Calculated properties

Task: estimate the TASK on r2SCAN geometries result for Zr-substituted InGaZnO4 (R3m, 11.1% of the Zn sublattice, 1.4×10²¹ cm⁻³) (crystalline, separate Ga and Zn layers, periodic dopants (q = 0), undoped r2SCAN cell, w/o SOC) (remark: the same calculation in HSE06 missed its lab check).
Answer: optical effective mass along c (undoped host with as many electrons in rigid bands) 1.08 m_e and optical effective mass perpendicular to c (undoped host with as many electrons in rigid bands) 0.531 m_e

Task: estimate the optB88-vdW//rev-vdW-DF2 result for an adlayer of MeCp on Ir(111) (1.61 nm² cell) (remark: not checked against measurements; a forced packing, past saturation).
Answer: mean formation energy per adsorbate (4.3 per nm², against CH4(g) and H2(g)) 5.85 eV